DFT results

Calculations on the band of the wag of SiH2 bonded to two O (one mode per cell) at the reacting site after the step O-SiH2(NHtBu)* + H2O → O-SiH2(OH)* + tBuNH2 (earlier: SiH2(NHtBu)2 binds at O-H and loses NHtBu as tBuNH2) on amorphous InGaZnO4 with 6.9 OH/nm² (cell area 1.2 nm²) with DFT-PBEsol (remark: such values missed their lab check in r2SCAN+rVV10; one small patch, and a learned potential made the glass; the product may have lower forms) yield a ν̃_harm of 882 cm⁻¹.
Calculations on the band of the symmetric Si-C stretch of CH3 bonded to Si (mixed with the symmetric Si-O stretch of O bonded to two Si; one mode per cell) at the reacting site after the step O-H* + SiMe3(NMe2) → O-SiMe3* + HNMe2 on α-quartz SiO2(0001) with 9.7 geminal silanols per nm² (cell area 1.4 nm²) with rev-vdW-DF2 (remark: such values missed their lab check in r2SCAN+rVV10; the product may have lower forms; less sure, as it couples to atoms that were held) yield a ν̃_harm of 580 cm⁻¹.
With r2SCAN+rVV10, we obtain for the band of the bend of OH bonded to Hf and Zr (the higher in wavenumber of 2 such; one mode per cell) at the reacting site after the step O-H* + ZrCl4 → O-ZrCl3* + HCl on hydroxylated monoclinic HfO2(-111), with 2.3 terminal OH and 2.3 bridging OH per nm² (1.3 nm² cell) (remark: such values missed their lab check in r2SCAN+rVV10; the product may have lower forms) a ν̃_harm of 777 cm⁻¹.
Calculations on the band of the bend of SH bonded to Hf and Zn (the 3rd highest in wavenumber of 4 such; one mode per cell) at the reacting site after the step S-H* + HfCl4 → S-HfCl3* + HCl on one-third dissociated H2S monolayer on zinc-blende ZnS(110) (one molecule per surface Zn, fragments SH and H) (cell area 1.2 nm²) with r2SCAN+rVV10 (remark: the product may have lower forms) yield a ν̃_harm of 410 cm⁻¹ and a harmonic band position after H → D exchange of 308 cm⁻¹.
Calculations on the band of the N-H stretch of weakly hydrogen-bonded NH bonded to two Si (one mode per cell) at the reacting site after the step N-H* + MoCl5 → N-MoCl4* + HCl on β-Si3N4(0001) with NH2 and NH coverages of 6.0 and 6.0 nm⁻² (cell area 1.5 nm²) with DFT-PBEsol (remark: such values missed their lab check in r2SCAN+rVV10; other bonds also changed, which the equation doesn't show; the product may have lower forms) yield a ν̃_harm of 3367 cm⁻¹.
With DFT-PBEsol, we obtain for the band of the Ge-H stretch of GeH bonded to Ge and two Si (one mode per cell) at the reacting site after the step SiHCl3(g) → SiCl3* + H* (at the two atoms of one dimer (bare Ge and bare Ge)) on clean Si(001)-(2×1) surface (cell area 2.4 nm²) (remark: the product may have lower forms) a ν̃_harm of 2011 cm⁻¹.
With DFT-PBEsol, we obtain for the band of the in-plane vibration of H bonded to three Rh (the lower in wavenumber of 2 such; one mode per cell) at the reacting site before the step OMe* + H* → MeOH (earlier: MeOH dissociates at a bond to H) on bare rhodium (111) substrate (cell area 1.0 nm²) (remark: such values missed their lab check in r2SCAN+rVV10) a ν̃_harm of 752 cm⁻¹.
With r2SCAN+rVV10, we obtain for the band of the rock of CH3 bonded to Mo and Si (the 3rd highest in wavenumber of 3 such; one mode per cell) at the reacting site after the step SiHMe3 → SiMe3* + H* on bare molybdenum (110) substrate (cell area 1.1 nm²) (remark: such values missed their lab check in r2SCAN+rVV10; the product may have lower forms) a ν̃_harm of 707 cm⁻¹ and a harmonic band position after H → D exchange of 529 cm⁻¹.
With DFT-r2SCAN, we obtain for interstitial C in wurtzite AlN [P63mc] (charge +1, Cs symmetry, local vibrational mode: the only one, mainly a stretch of N-C) a ν_harm of 1756 cm⁻¹, a harmonic frequency with ¹³C substituted for ¹²C at the defect C atom of 1721 cm⁻¹ and a harmonic vibrational frequency with one ¹⁴N atom 1.24 Å from the defect's C replaced by ¹⁵N of 1728 cm⁻¹.
With DFT-r2SCAN, we obtain for the Si_Hf–La_Zr pair in ordered Hf0.5Zr0.5O2 [Pc] (polar orthorhombic phase, Hf and Zr in alternate (001) planes, charge -1, C1 symmetry, local vibrational mode: the 3rd highest of 3) (remark: its lab check passed, but had no case like this; may lie within the host's longitudinal optical band) a ν_harm of 804 cm⁻¹ and a harmonic wavenumber for ²⁸Si → ³⁰Si isotopic substitution at the Si atom of the defect of 800 cm⁻¹.